With PBEsol ΔSCF on r²SCAN geometries, we obtain for N on O's site next to Y on Hf's site in HfZrO4 (Pc) (polar orthorhombic phase, Hf and Zr in alternate (001) planes, charge 0, on the O site with 2 Zr at 2.04 to 2.16 Å and 1 Hf at 2.13 Å, atom: Y with 7 O at 2.17 to 3.02 Å and 1 N at 2.40 Å, part of the defect) (remark: such values missed their lab check, which had only other elements) a core-level Y 3d binding-energy shift (relative to Y on Hf's site at charge -1) of 0.15 eV.

With HSE06 ΔSCF on r²SCAN geometries, we obtain for aluminum replacing yttrium paired with an oxygen-site vacancy in cubic Y₂O₃ (Ia3̄, no. 206) (charge +2, on the Y site with 6 O at 2.25 to 2.33 Å, atom: Y with 5 O at 2.15 to 2.30 Å, 2.4 Å from the defect) (remark: such values missed their lab check, which had only other elements) a core-level Y 3d binding-energy shift (relative to the same site in the perfect crystal) of 0.87 eV and a core-level Y 3d binding-energy shift (relative to the mean over Y's sites in the perfect crystal) of 0.84 eV.

Calculations on beryllium replacing aluminum paired with yttrium replacing aluminum in wurtzite AlN (charge -1, atom: Y with 5 N at 2.13 to 2.75 Å, part of the defect) with HSE06 ΔSCF on r²SCAN geometries (remark: such values missed their lab check, which had only other elements) yield a core-level Y 3d binding-energy shift (relative to Y on Al's site at charge 0) of -0.61 eV.

Calculations on yttrium replacing zirconium paired with an oxygen-site vacancy in zircon (ZrSiO₄) (charge -1, atom: Y with 7 O at 2.23 to 2.39 Å, part of the defect) with HSE06 ΔSCF on r²SCAN geometries (remark: such values missed their lab check, which had only other elements) yield a core-level Y 3d binding-energy shift (relative to Y on Zr's site at charge -1) of 0.12 eV.